DFT results

When the band of the antisymmetric deformation of CH3 bonded to O (2 modes per cell) at the reacting site after the step O-H* + Hf(MeCp)2Me(OMe) → O-Hf(MeCp)Me(OMe)* + MeCpH on Q³ α-cristobalite SiO2(101) surface (4.9 SiOH nm⁻²) (1.6 nm² supercell) is calculated with PBEsol (remark: not checked against measurements; the product may have lower forms), the out-of-plane IR intensity per cell is 3.5 km/mol.
When the band of the antisymmetric Mo-O stretch of OH bonded to three Mo (one mode per cell) at the reacting site after the step H2O → OH* + H* (H2O dissociates at a bond to H) on bare Mo(110) (1.1 nm² cell) is calculated with PBEsol (remark: not checked against measurements; the product may have lower forms), the out-of-plane IR intensity per cell is 0.1 km/mol.
When the band of the antisymmetric Mo-O stretch of O bonded to Mo (one mode per cell) at the reacting site after the step O-H* + MoO2Cl2 → O-MoO2Cl* + HCl on TiN(111) with one monolayer of O continuing the lattice at the next N sites, every third O carrying H (0.9 nm² supercell) is calculated with r²SCAN+rVV10 (remark: not checked against measurements; an idealized termination; the product may have lower forms), the out-of-plane IR intensity per cell is 0.4 km/mol.
When the band of the twist of CH2 bonded to C and three Ru (mixed with the wag of CH2 bonded to C and three Ru; one mode per cell) at the reacting site before the step Et* + H* → C2H6 (earlier: C2H6 dissociates at a bond to H) on bare Ru(0001) (1.0 nm² cell) is calculated with PBEsol (remark: not checked against measurements), the out-of-plane IR intensity per cell is 0.0 km/mol.
When the band of the bend of SiH bonded to Ge and two Si (2 modes per cell) at the reacting site after the step SiH2Cl2(g) → SiHCl2* + H* (at the two atoms of one dimer (bare Si and bare Ge)) on clean Si(001)-2×1 (2.4 nm² cell) is calculated with rev-vdW-DF2 (remark: not checked against measurements; the product may have lower forms), the out-of-plane IR intensity per cell is 0.4 km/mol.
We ran rev-vdW-DF2 on the band of the rock of SH2 bonded to Zn (the lower in wavenumber of 2 such; 2 modes per cell) at the reacting site after the step S-H* + MoO2Cl2 → S-MoO2Cl* + HCl on one-third dissociated H2S monolayer on zinc-blende ZnS(110) (one molecule per surface Zn, fragments SH and H) (1.2 nm² supercell) (remark: not checked against measurements; the product may have lower forms) and found that its out-of-plane IR intensity per cell is 0.1 km/mol.
When the band of the bend of CH bonded to two C and Ru (mixed with the C-C stretch of CH bonded to two C and Ru; the 3rd highest in wavenumber of 4 such; 3 modes per cell) at the reacting site after the step N-H* + Ru(EtCp)(dmpd) → N-Ru(EtCp)* + Hdmpd (dmpd = 2,4-dimethylpentadienyl) on β-Si3N4(0001) with 6.0 NH2 and 6.0 NH per nm² (1.5 nm² cell) is calculated with PBEsol (remark: not checked against measurements; the product may have lower forms), the out-of-plane IR intensity per cell is 31 km/mol.
We ran rev-vdW-DF2 on the band of the symmetric C-H stretch of CH2 bonded to two C (mixed with the symmetric C-H stretch of CH3 bonded to C; one mode per cell) at the reacting site after the step O-H* + Si(nPr)Cl3 → O-Si(nPr)Cl2* + HCl on hydroxylated (-111) surface of monoclinic HfO2 with 2.3 terminal OH/nm² and 2.3 bridging OH/nm² (1.3 nm² supercell) (remark: not checked against measurements; the product may have lower forms) and found that its out-of-plane IR intensity per cell is 29 km/mol.